Simulation summary

| crystal | case | method | remark | result |
|---|---|---|---|---|
| O at an interstitial site in amorphous Ga-Zn oxide (Ga:Zn = 1:2 at. ratio) | at a site where it rests at charge 0 as a peroxide ion, with O bonded to Zn at 1.97 Å, Zn at 2.04 Å, Zn at 2.20 Å, and O bonded to Zn at 2.01 Å, Ga at 2.20 Å, Zn at 2.50 Å | HSE06 (relaxed in HSE06) | a learned potential made the glass; not checked against measurements, and a related check on crystals missed; one site in one model | correlation energy U including structural relaxation -0.94 eV |
| lone In adatom on the dehydroxylated, siloxane-reconstructed α-quartz SiO$_{2}$(0001) surface | - | transition-state theory on PBEsol | the same calculation in r2SCAN+rVV10 missed its lab check on barriers; the prefactor is assumed, and may be tenfold off; only a scale, as the barrier is under 3 kT | hopping rate per path in the easiest direction at 25 °C 6.8e+11 s⁻¹; hopping rate per path in the easiest direction at 100 °C 1.3e+12 s⁻¹; hopping rate per path in the easiest direction at 250 °C 3.1e+12 s⁻¹; hopping rate per path in the easiest direction at 400 °C 5.3e+12 s⁻¹ |
| zinc-blende BP | Pt$_{\mathrm{B}}$ | HSE06 hybrid DFT | spin-orbit coupling matters here, and is left out; less sure for a partly filled d or f shell | (+1/0) defect level above the top of the valence band 0.78 eV; (+1/0) defect level below the bottom of the conduction band 1.18 eV; (0/-1) defect level above the top of the valence band 1.56 eV; (0/-1) defect level below the bottom of the conduction band 0.40 eV |
| amorphous phase of In-Ga-Zn-O with 10:1:1 cation stoichiometry | defect-free | LAK on r2SCAN geometries | such values missed their lab check, which had only other elements; a learned potential made the glass | site-averaged absolute QCC (C_Q) of In-115, mean across 7 quenched structures 199 MHz; minimum over 7 quenched structures of the average absolute quadrupolar coupling C_Q for ¹¹⁵In 189 MHz; average absolute indium-115 quadrupole coupling constant C_Q (largest of 7 quenched samples) 211 MHz; sample-to-sample 1σ of the mean ¹¹⁵In quadrupolar coupling strength C_Q, 7 quenched samples 8 MHz |
| quartz-type GeO$_{2}$ | N$_{\mathrm{O}}$–N$_{\mathrm{O}}$ pair, charge +1, spin 1/2, about C1 symmetry, nucleus: N with 1 N at 1.35 Å and 2 Ge at 1.95 to 1.96 Å, part of the defect and with the most spin | r2SCAN on HSE06 geometries | in a test radical the isotropic part was over 25% off the all-electron value | isotropic hyperfine parameter A$_{iso}$ of ¹⁴N 40.7 MHz; dipolar hyperfine coupling T of ¹⁴N (A∥ = A$_{iso}$ + 2T) 26.3 MHz |
| Se-doped monoclinic ZrO$_{2}$ (P21/c) with Se on 3.12% of anion sites | stress-free, Zr32O62Se2 cell | HSE06 on r2SCAN+rVV10 geometries | not checked against measurements | calculated E$_{g}$ (counting any defect levels) 3.70 eV |
| c-BN | C$_{\mathrm{N}}$–C$_{\mathrm{N}}$ pair, charge -1, spin 1/2, about C2v symmetry, nucleus: B with 1 C at 1.56 Å and 3 N at 1.57 to 1.58 Å, 1.56 Å from the atom with the most spin, mean of 4 alike | HSE06 hybrid DFT | - | C$_{Q}$(¹¹B) -1.67 MHz; asymmetry parameter η 0.14; ∫(ρ↑ − ρ↓) dV over the atom's Voronoi cell -0.003 electrons; spin-up minus spin-down s occupation in the atom's PAW sphere -0.002 electrons; local p-channel spin population (PAW-sphere projection) -0.006 electrons |
| reaction Ru(tmm)(CO)3* → Ru(CH2C(CH)CH2)(CO)3* + H* on Ru(10-15) precovered with 2.4 tmm per nm² | 1.69 nm² cell, tmm: trimethylenemethane | harmonic transition-state theory on RPBE//rev-vdW-DF2 | the barrier may be far too high, as the path may not begin at the reactant's lowest pose; may be too fast, as any rise to the separated fragments isn't counted | log10 of the probability of reaction per impinging gas molecule at 300 °C, provided the layer does not block it -20.2 |
| SiO2 on Si3N4 | Si atom (bonded to 4 O at 1.58 to 1.80 Å; 2.7 Å from the defect's centre; 3.3 Å into the amorphous SiO2 from the interface) at an O vacancy (charge +2; 5.2 Å into the amorphous SiO2 from the interface) in a stack | PBEsol ΔSCF on HSE06 geometries | atoms' shifts narrowly missed their lab check; one small model of the interface; the frozen core made Si's shifts 12% too large in test molecules; includes this model's interface dipole; not converged with the cell's size | Si 2p CLS vs. mean BE inside defect-free a-Si$_{3}$N$_{4}$ 3.05 eV; Si 2p ΔBE (initial-state part, ref. mean BE inside a-Si$_{3}$N$_{4}$ without the defect) 2.31 eV |
| aminated monoclinic HfO2(001), with 3.8 bridging NH2 and 3.8 bridging OH per nm² | Sn atom (in C8H25N4Sn; bonded to 4 N, and to N of the surface) of reacted Sn(NMe2)4 (turned into C8H25N4Sn (with H from the slab, on Hf and N)), coverage 0.95 per nm² | PBEsol ΔSCF on r2SCAN+rVV10 geometries | its lab check passed, but had no case like this; the surface is metastable, as it has a lower form; its calibration, in a metal, may not carry over; other products may be lower | binding energy E$_{b}$ of the tin 3d5/2 level with respect to the vacuum level of the surface without adsorbates (calibrated to one measured line) 490.40 eV |
| hydroxylated monoclinic ZrO$_{2}$(001) slab with 7.5 bridging OH per square nanometre | etch step HBr(g) → Br (on 1 Zr) + H (on 1 O) (HBr splitting its H-Br bond, starting over Zr and O), 1.07 nm² cell | r2SCAN+rVV10 | not checked against measurements | E$_{rxn}$ (product minus isolated reactants) -1.61 eV |
| gaseous Sb(NEtMe)2(OH) | name: bis(ethylmethylamido)(hydroxo)antimony | ωB97M-V without VV10//ωB97X-D3(BJ) | not checked against measurements | mean electronic polarisability at zero frequency 20.7 Å³ |